compound & space group & functional & result \\
\hline
W2Mn5SiB2 & P4/mbm & r2SCAN & electron occupation of the 5d subshell per tungsten atom 4.9; occupied W 5d band centre relative to EF -3.39 eV; electron occupation of the 3d subshell per manganese atom 6.0; occupied Mn 3d band centre relative to EF -2.38 eV; electron occupation of the 3p subshell per silicon atom 2.9; occupied Si 3p band centre relative to EF -4.65 eV \\
Y5GeP4 & #87 & r2SCAN & product of resistivity and electron mean free path along the least favourable axis 37.9 ×10⁻¹⁶ Ω m² \\
La3C2Br3 & #20 & r2SCAN+rVV10 & average partial charge on lanthanum by Bader partitioning 1.65 e; average partial charge on carbon by Bader partitioning -1.33 e; average partial charge on bromine by Bader partitioning -0.77 e \\
aluminum antimonide AlSb & - & r2SCAN+rVV10 & average Bader volume of Al 10.2 Å³; average Bader volume of Sb 48.2 Å³ \\